CH_ads + O_ads → OH_ads + C_ads on the (211) surface of rhodium by harmonic transition-state theory on rev-vdW-DF2 (remark: this method missed its lab check on barriers) → log10 k_fwd (s⁻¹ per site, unit coverages) at 200 °C 2.8, log10 k_fwd (s⁻¹ per site, unit coverages) at 300 °C 4.5, log10 k_fwd (s⁻¹ per site, unit coverages) at 400 °C 5.8, log10 kb (s⁻¹ per site, unit coverages) at 300 °C 2.2
bare molybdenum(110), reaction [C4H9S]* + InMe3 → Me* + [C4H9S]InMe2 (InMe3 = trimethylindium) at a full inhibitor layer of butanethiol (bound by BuSH → C4H9S* + ½ H2; 5.9 per nm²), 1.54 nm² cell by rev-vdW-DF2//r²SCAN+rVV10 (remark: not checked against measurements; from a constrained structure, not a true saddle; the top may be a constrained point on the way into the layer) → transition-state energy relative to the separated reactants 2.72 eV
Pbcn HfO₂, clamped to the polar phase's (001) plane at -3% biaxial strain, in its own lowest orientation by HSE06 on r²SCAN+rVV10 geometries (remark: not checked against measurements) → highest occupied level relative to that of the polar Pca2_1 film, aligned at the anions -0.49 eV, conduction band edge relative to that of the polar Pca21 film, with levels aligned at the anions 0.06 eV
amorphous InGaZnO4 (cooled at 270 K/ps), Zn atom (bonded to 4 O; 3.09 Å from the defect) at interstitial H (charge -1; as H on metal; nearest metals Ga at 1.7 Å, In at 2.3 Å, Ga at 2.5 Å, Ga at 2.6 Å and Zn at 3.1 Å) by DFT (r2SCAN) (remark: not checked against measurements; a learned potential made the glass; usually not the lowest form at this charge; without the cell's charged background, about 0.2 eV higher per unit of positive charge; with the core hole its sign may differ) → initial-state ΔBE(Zn 1s) vs. the Zn mean in the defect-free film 0.34 eV, initial-state chemical shift of the Zn 1s XPS binding energy from the same atom's defect-free value 0.01 eV
layered Ruddlesden-Popper perovskite Ca₂HfO₄, (001) film at +2% biaxial strain, space group Pbca, the ideal Ruddlesden-Popper cell's axes a ≤ b, single domain at 0 K and fixed strain by DFT (PBEsol) (remark: not checked against measurements) → effective dielectric constant perpendicular to the film plane over a ±1 MV/cm field range 13.6, change in out-of-plane polarization from 0 to 1 MV/cm 1.12 μC cm⁻², volumetric energy storage density (ESD) at 1 MV/cm applied across the film thickness 0.56 J/cm³
clean (0001) surface of ruthenium, C atom (bonded to 2 H, N and C; one of 2 alike) of intact adsorbed trimethyl(pyrrolidino)silane, coverage 0.99 per nm² by PBEsol ΔSCF on r²SCAN+rVV10 geometries (remark: its lab check passed, but had no case like this) → C 1s XPS peak position on a Fermi-referenced binding-energy scale calibrated with one measured line 285.49 eV
amorphous HfO2 on amorphous Al2O3, O atom (bonded to 3 Hf at 2.06 to 2.22 Å; 3.3 Å from the defect's centre; 2.6 Å into the amorphous HfO2 from the interface) at an O vacancy (charge +2; 0.3 Å into the amorphous Al2O3 from the interface) in a stack by r²SCAN ΔSCF on HSE06 geometries (remark: atoms' shifts narrowly missed their lab check; one small model of the interface; includes a wider rearrangement of the stack; atoms move off their sites; the defect has rebonded away from its first site; not converged with the cell's size) → defect-induced shift in the O 1s binding energy of the same atom 1.27 eV
decomposition of chemisorbed or physisorbed CH₃NH to surface-bound CH₃N and H on Co/Si-terminated CoSi₂(110) by RPBE//rev-vdW-DF2 (remark: not checked against measurements) → ΔE_rxn (species adsorbed separately) 0.11 eV
Al3Ni in Pnma, Ni on Al's site paired with one Al vacancy by DFT (r2SCAN) (remark: not checked against measurements; its lowest form is Ni vacancy plus 2 × Ni on Al's site; a lower path may exist) → ΔVm (c axis) 10.3 Å³, attempt frequency ν* along the c axis (Vineyard) 0.22 THz, magnitude of the imaginary frequency at the saddle point along c 2.7 THz
ZnO (P63mc) with Sb on 2.78% of the Zn sites (1.2×10²¹ cm⁻³), periodic array of neutral dopants, at the undoped r2SCAN lattice, site symmetry 3m, no spin-orbit coupling by DFT (r2SCAN) (remark: the same calculation in HSE06 missed its lab check; another form is close in energy, and other methods may prefer it) → calculated electron-induced band gap change in the pristine host (jellium model, equal carrier density) -0.025 eV, increase in the optical gap ΔEg,opt (undoped host, equal electron density in jellium) 1.335 eV, optical mass of the pristine host at the same free-electron density with compensating jellium 0.469 m_e, unscreened free-carrier plasma energy of the undoped crystal with as many electrons and a uniform neutralising background 1.86 eV
zinc-blende GaAs in F-43m, B migration by the vacancy mechanism, path: the lowest for long-range travel, on Ga's site, paired with a vacancy of Ga, charge -3 by DFT (r2SCAN) → migration energy barrier 2.92 eV
clean Si(001)-2×1, band of the Si-Si stretch of SiH2 bonded to C and Si (mixed with the motion of the slab's own bonds; one mode per cell) at the reacting site after the step SiH3CH3(g) → SiH2CH3* + H* (at the two atoms of one dimer (bare Si and bare Si)), 2.4 nm² cell by DFT (PBEsol) (remark: the product may have lower forms) → average length of the stretching bonds 2.343 Å
amorphous Ga-Zn oxide (Ga:Zn = 1:2), Zn atom (bonded to 4 O; 2.44 Å from the defect) at interstitial H (charge -1; as a hydroxyl; nearest metals Ga at 2.3 Å, Zn at 2.3 Å, Zn at 2.4 Å, Zn at 2.6 Å and Zn at 2.7 Å) by DFT (r2SCAN) (remark: such values missed their lab check; a learned potential made the glass; metals trap two of the electrons, and in HSE06 such forms are almost never as stable as charge +1; includes a lasting rearrangement of the glass; the sign means little, as η is near 1) → C_Q(⁶⁷Zn) -27.2 MHz, quadrupolar asymmetry parameter ηQ 0.91
non-crystalline In–Ga–Zn oxide with [In]:[Ga]:[Zn] = 2:1:3, O atom (neighbours Zn at 2.06 Å (which has 4 O), In at 2.20 Å (5 O), In at 2.24 Å (5 O), In at 2.53 Å (6 O), In at 2.54 Å (6 O); 2.89 Å from the defect) at an O vacancy holding one H (charge 0; as H on metal; the missing O was bonded to 2 In, 1 Ga and 1 Zn; nearest metals In at 1.7 Å, In at 1.8 Å, Ga at 2.5 Å, Zn at 2.6 Å and Zn at 3.2 Å) by DFT (r2SCAN) (remark: not checked against measurements; a learned potential made the glass; this form is never the stable one in HSE06) → contact hyperfine parameter for O-17 -29.9 MHz, ¹⁷O hyperfine tensor eigenvalue closest to zero -19.7 MHz, principal value of A(¹⁷O) with the second-largest magnitude -19.8 MHz, ¹⁷O hyperfine principal value (largest in magnitude) -50.0 MHz
clean β-Ga₂O₃(010), ligand transfer O* + NbF5 → O-NbF4* + F*, which hands F to a top Ga atom (originally bonded to 3 O), 1.37 nm² cell by r²SCAN+rVV10 (remark: the saddle may be that of another motion; the surface is metastable, as it has a lower form) → interatomic F-Ga distance in the activated complex (bond made by the reaction) 1.80 Å, interatomic Nb-O distance in the activated complex (bond made by the reaction) 1.96 Å, Nb-F separation at the saddle point (bond broken in the reaction) 2.72 Å, ω_imag at the TS, lower bound on its absolute value 56 cm^-1
RhAl intermetallic in Pm-3m, no. 221, randomly placed Cl atoms on Rh sites, 2.8 per 100 lattice sites, or 6% of the Rh sites by DFT (PBEsol) (remark: many defects may have changed form on relaxing) → ρ_calc 7.82 g/cm3, volumetric strain with respect to the ideal crystal with an equal number of sites (error bar of at least 0.5 percentage points) 2.1 %
aqueous cleavage of the Si-Si bond of Si(OH)-Si across the dimer of a nine-atom cage cut from Si(100) and capped with H (a cluster model of silicon) by HF, 3 further explicit waters, etchant at 1 mol/L, associative path by ωB97M-V/SMD//B3LYP-D4 (remark: this method missed its lab check) → gas-phase electronic term ΔE‡_gas of the Gibbs energy of activation at 25 °C 39.4 kJ mol⁻¹, ΔΔG‡_solv (continuum model, 25 °C) -38.9 kJ mol⁻¹, zero-point correction to the Gibbs free energy barrier at 25 °C 6.3 kJ mol⁻¹, thermal contribution to the activation enthalpy (excluding zero-point energy) at 25 °C 1.1 kJ mol⁻¹, entropic contribution (−TΔS‡) to the Gibbs free energy of activation at 25 °C 48.2 kJ mol⁻¹
Ru2Al3 in I4/mmm, O migration by the interstitial mechanism, in the fastest direction, within the (001) plane by r²SCAN + harmonic transition-state theory (remark: not checked against measurements) → log10 of the diffusion coefficient in m²/s at 100 °C -11.1, log10 of the diffusion coefficient in m²/s at 400 °C -9.0, log10 of the diffusion coefficient in m²/s at 800 °C -8.1, activation energy for diffusion from the Arrhenius slope at 400 °C 0.34 eV, log₁₀ of the diffusivity prefactor in m²/s at 400 °C -6.5
H in-diffusion at Al-terminated Al₃Ta(110), the most weakly bound atom of an adsorbed layer of 10.0 H atoms/nm² (7 per cell), with the others left on the surface, from its most stable site on the surface to that up to 2.15 Å deep by r²SCAN+rVV10 on rescaled rev-vdW-DF2 geometries (remark: not checked against measurements) → ZPE-uncorrected overall barrier 1.03 eV
amorphous SiO₂ with a methylated surface, used as a model of SiOCH, having 2.8 Si-CH₃ and 1.4 OH per square nanometer, reaction Ru(chd)(CO)3 → Ru(chd)(CO)2* + CO (Ru(chd)(CO)3 = tricarbonyl(1,3-cyclohexadiene)ruthenium) at a full inhibitor layer of bis(dimethylamino)dimethylsilane (bound by SiMe2(NMe2)2 + H* → SiC4H12N* + C2H7N; 0.7 per nm²), 1.45 nm² cell, gas at 10 Pa by transition-state theory on HSE06-D3(BJ)//r²SCAN+rVV10 (remark: not checked against measurements; a spectator ligand has slipped on or left its metal; from a constrained structure, not a true saddle; one patch of a glass that a learned potential made; the constraint may raise the top; the slab may have a lower form; the true top may be higher; with estimated vibrations) → log10 k_fwd (k_fwd in s⁻¹, adsorbed reactant) at 250 °C -9.1
non-crystalline In–Ga–Zn oxide with [In]:[Ga]:[Zn] = 5:1:3, O atom (bonded to 1 In, 1 Ga and 2 Zn; to 1 In, 1 Ga and 1 Zn without the defect; 3.92 Å from the defect) at an O vacancy (charge 0; the missing O was bonded to 4 In; nearest metals In at 1.7 Å, In at 1.9 Å, In at 2.1 Å, In at 2.6 Å and Zn at 3.2 Å) by HSE06 on r²SCAN geometries (remark: such values missed their lab check; a learned potential made the glass; it may ionize in a larger cell; the sign means little, as η is near 1) → ¹⁷O C_Q -3.39 MHz
C54 TiSi2 in Fddd, (101) top surface, current along [10-1], single crystal with fully diffuse surfaces, with a the shortest axis and c the longest by r²SCAN + a Boltzmann size-effect model (remark: not checked against measurements; its bulk resistivity comes from a calculation that missed its lab check) → 295 K resistivity of a 5 nm-thick film 23.9 uOhm cm, 295 K resistivity of a 10 nm-thick film 17.9 uOhm cm, 295 K resistivity of a 20 nm-thick film 14.6 uOhm cm
bare Ir(111), Si atom (in C2H6Si; bonded to 2 C, and to 2 Ir of the surface) of the adsorbed product of the step SiMe3* → SiMe2* + Me* (earlier: SiMe3(NMe2) dissociates at its bond to NMe2), coverage 0.98 per nm² by r²SCAN ΔSCF on r²SCAN+rVV10 geometries (remark: its lab check passed, but had no case like this; the product may have lower forms) → Si 2p3/2 XPS peak position on a Fermi-referenced binding-energy scale calibrated with one measured line 99.16 eV
a-Al₂O₃/a-InGa₃Zn₂O₈ stack, O vacancy with added 2 H (charge +4; 0.7 Å into the amorphous InGa3Zn2O8 from the interface; nearest its centre are O at 1.4 Å, Ga at 1.8 Å and O at 1.9 Å) in a stack by PBEsol on HSE06 geometries (remark: atoms' shifts narrowly missed their lab check; one small model of the interface; includes a wider rearrangement of the stack; the passivant doesn't stay bonded at the defect) → initial-state O 1s BE with the defect minus that without it, for one atom 1.4 Å from the defect center 1.75 eV, initial-state Ga 2p BE with the defect minus that without it, for one atom 1.8 Å from the defect center 1.18 eV, initial-state O 1s BE with the defect minus that without it, for one atom 1.9 Å from the defect center 0.77 eV, initial-state Ga 2p BE with the defect minus that without it, for one atom 2.3 Å from the defect center 0.89 eV, initial-state O 1s BE with the defect minus that without it, for one atom 2.9 Å from the defect center 1.89 eV, initial-state O 1s BE with the defect minus that without it, for one atom 3.0 Å from the defect center 1.32 eV